According to hybrid DFT (HSE06), rhombohedral RuLaSrBaO6 (R3) (remark: not the ground state) has an average volume per atom of 15.1 Å³ per atom. At the DFT (r2SCAN) level, BaAg2SnS2Se2 (C2) (+1% biaxial strain in the (001) plane) shows a calculated band-gap energy of 0.69 eV. At the HSEsol+SOC level, orthorhombic V2Ta (Cmcm) shows a calculated band-gap energy of 0.00 eV. In the lab, V2Ta (C-15, Fd-3m) shows a band gap of 0 eV (a metal, no gap). According to DFT (PBEsol), hexagonal RuTiGe (P-62m) has an electronic DOS in a window of about ±0.2 eV centered on the Fermi energy of 0.641 states/eV per atom, an arithmetic mean of the Voigt and Reuss shear moduli of 83.45 GPa, an E_Hill of 220.2 GPa, a stiffness matrix element C11 of 331.8 GPa, a stiffness matrix element C12 of 150.3 GPa and a stiffness matrix element C13 of 157.4 GPa. According to rSCAN, trigonal Nb6CN5 (P-31m) has an electronic DOS in a window of about ±0.4 eV centered on the Fermi energy of 0.283 states/eV per atom. According to DFT (PBEsol), cubic CaRaBaSO6 (F-43m) (remark: doubtful: two programs disagree under PBEsol; without LO-TO splitting) has a maximum zone-center phonon frequency (no LO-TO splitting) of 704 1/cm. At the MACE-MPA-0 (machine-learned potential) level, tetragonal PdSrAs (I41md) shows a highest zone-center phonon frequency of the computed cell of 181.4 1/cm. According to DFT (PBEsol), tetragonal AgScMg2 (P4mm) (on the lattice of Mg2ScCu) has an electronic DOS in a window of about ±0.2 eV centered on the Fermi energy of 0.656 states/eV per atom, a Fermi velocity averaged over the Fermi surface of 4.981 10⁵ m/s, a direction-averaged Drude plasma frequency of 5.391 eV, a ħω_p,ab of 5.473 eV, a c-axis Drude plasma frequency of 5.222 eV and an orientationally averaged ρλ figure of merit of 10.86 10⁻¹⁶ Ω m². At the PBEsol+DMFT level, Al2CrN3 (C2/m) shows a maximum dynamically screened moment of a d shell in the paramagnetic state of 2.812 μ_B and a largest instantaneous d-electron local moment of 3.023 μ_B. At the DFT (r2SCAN) level, monoclinic AgBO2 (C2/m) shows a calculated Eg^dir of 2.080 eV. At the MN12-L level, LaRhP (I41md) (-0.8% uniaxial strain along [110]) shows an electronic DOS in a window of about ±0.2 eV centered on the Fermi energy of 0.496 states/eV per atom. At the BLYP level, tetragonal Pt2LuSi2 (I4/mmm) (on the lattice of LuCr2Si2) shows an electronic DOS in a window of about ±0.2 eV centered on the Fermi energy of 0.384 states/eV per atom.